Calculated properties

crystal, space group, functional, mean distance d_avg of the 4 nearest atoms from the Sn site [Å]
ordered Sn₀.₅Si₀.₅O₂, #4, GGA-PBEsol, 2.012
ordered Ge₁.₅Sn₁.₅N₄, #6, GGA-PBEsol, 2.029